| Compound | Symmetry | Case | Method | Result |
|---|---|---|---|---|
| InCuO | Cmme, #67 | under 5 GPa | DFT-PBEsol | longest O–X distance (X = first-shell neighbor) 1.836 Å; dilatation ΔV/V -13.38 % |
| Na2SeO4 | Cmcm, #63 | +0.75% strain applied along the [010] axis | DFT (r2SCAN) | longest O–X distance (X = first-shell neighbor) 1.664 Å; average transverse strain -0.163 % |
| CdCuZn2O4 | P2/m, #10 | under 12 GPa | DFT (r2SCAN) | longest O–X distance (X = first-shell neighbor) 2.300 Å; dilatation ΔV/V -6.253 % |
| Ba4AgAuO6 | Cmcm | at 5 GPa | DFT (r2SCAN) | longest O–X distance (X = first-shell neighbor) 2.108 Å; dilatation ΔV/V -5.606 % |
| SrV10O15 | Cmce, #64 | +2% strain applied along the [010] axis | DFT-PBEsol | longest O–X distance (X = first-shell neighbor) 2.185 Å; average transverse strain -0.782 % |
| C4H12F4O2Se2Sn2 | P-1, #2 | -1.2% strain applied along the [100] axis | HSE06+D3 | longest O–X distance (X = first-shell neighbor) 1.712 Å; average transverse strain 0.261 % |
| MnGa2SbO8 | Cmmm, #65 | under 20 GPa | DFT (r2SCAN) | longest O–X distance (X = first-shell neighbor) 1.971 Å; dilatation ΔV/V -7.565 % |
| β-Al2TiO5 | - | - | DFT (r2SCAN) | longest O–X distance (X = first-shell neighbor) 2.140 Å |
| Pb2SiO4 | Pnma, #62 | - | DFT (r2SCAN) | longest O–X distance (X = first-shell neighbor) 1.653 Å |
| ZrMo2O8 | C2/m, #12 | +1.6% strain applied along the [001] axis | r2SCAN+D3(BJ) | longest O–X distance (X = first-shell neighbor) 1.794 Å; average transverse strain -0.106 % |
| ordered LaTa0.5Nb0.5O4 | C2, #5 | under biaxial strain of -1.6% in the (100) plane | hybrid DFT (HSE06) | longest O–X distance (X = first-shell neighbor) 1.938 Å |
| Ag3InP2O8 | C2/m, #12 | under biaxial strain of +3% in the (001) plane | hybrid DFT (HSE06) | longest O–X distance (X = first-shell neighbor) 1.555 Å; relative change in the (001) interplanar spacing -4.377 % |
| Sn3O4 | P2_1/c, #14 | +0.75% strain applied along the [001] axis | r2SCAN+rVV10 | longest O–X distance (X = first-shell neighbor) 2.116 Å; average transverse strain -0.303 % |
| BaTi2O5 | C2/m, #12 | under 4 GPa | DFT (r2SCAN) | longest O–X distance (X = first-shell neighbor) 2.143 Å; dilatation ΔV/V -2.752 % |
| Sc2TaNbO8 | Pnc2 | at 16 GPa | DFT (r2SCAN) | longest O–X distance (X = first-shell neighbor) 2.097 Å; dilatation ΔV/V -6.366 % |
| gamma-TaNO | - | under biaxial strain of +0.8% in the (100) plane | hybrid DFT (HSE06) | longest O–X distance (X = first-shell neighbor) 1.985 Å; relative change in the (100) interplanar spacing -0.825 % |
| SrCu2O3 | Pmmn, #59 | under biaxial strain of +1.6% in the (010) plane | DFT-PBEsol | longest O–X distance (X = first-shell neighbor) 1.993 Å; relative change in the (010) interplanar spacing -0.956 % |
| ferberite (FeWO4) | - | under biaxial strain of +1.5% in the (001) plane | DFT (r2SCAN) | longest O–X distance (X = first-shell neighbor) 2.138 Å; relative change in the (001) interplanar spacing -1.102 % |
| FeMnO3 | P2_1/m, #11 | under 8 GPa | DFT (r2SCAN) | longest O–X distance (X = first-shell neighbor) 2.230 Å; dilatation ΔV/V -5.458 % |
| β-TeO2 | Pbca | +0.8% uniaxial strain along [001] | HSE06+D3 | longest O–X distance (X = first-shell neighbor) 2.124 Å |
| C4H4O2 | P2_1, #4 | under 0.5 GPa | HSE06+D3 | longest O–X distance (X = first-shell neighbor) 1.229 Å; dilatation ΔV/V -4.323 % |
| C3H20N4O10 | Fmm2 | at 1 GPa | r2SCAN+D3(BJ) | longest O–X distance (X = first-shell neighbor) 1.287 Å; dilatation ΔV/V -3.153 % |
| Bi3NbO7 | C222_1, #20 | - | DFT (r2SCAN) | longest O–X distance (X = first-shell neighbor) 2.456 Å |
| Sr2SnO4 | P21/c | -0.8% uniaxial strain along [010] | DFT (r2SCAN) | longest O–X distance (X = first-shell neighbor) 1.987 Å; average transverse strain 0.259 % |
| SOCl2 | P2_1/c, #14 | under 4 GPa | HSE06+D3 | longest O–X distance (X = first-shell neighbor) 1.431 Å; dilatation ΔV/V -25.92 % |
| MgVO3 | Cmcm, #63 | under biaxial strain of +0.8% in the (100) plane | hybrid DFT (HSE06) | longest O–X distance (X = first-shell neighbor) 2.054 Å; relative change in the (100) interplanar spacing -0.378 % |
| Ba2Pd3O5 | Cmmm, #65 | under 10 GPa | DFT (r2SCAN) | longest O–X distance (X = first-shell neighbor) 2.026 Å; dilatation ΔV/V -9.107 % |
| SnSi2O6 | C222, #21 | - | DFT (r2SCAN) | longest O–X distance (X = first-shell neighbor) 1.615 Å |
| POF | P2_1, #4 | +1.2% strain applied along the [001] axis | HSE06+D3 | longest O–X distance (X = first-shell neighbor) 1.642 Å |
| C12H10Cl2ZnN2O4 | P-1, #2 | - | HSE06+D3 | longest O–X distance (X = first-shell neighbor) 1.235 Å |
| wolframite InNbO4 | - | under biaxial strain of +1% in the (001) plane | hybrid DFT (HSE06) | longest O–X distance (X = first-shell neighbor) 2.156 Å; relative change in the (001) interplanar spacing -0.885 % |
| CO | Pnma, #62 | under 2 GPa | HSE06+D3 | longest O–X distance (X = first-shell neighbor) 1.131 Å; dilatation ΔV/V -23.75 % |